First-principles data

## NdCu2Al (P63/mmc)
the filling of voids (a learned potential's choice of filling) results
moles of Li atoms taken up per mole of host formula units: 1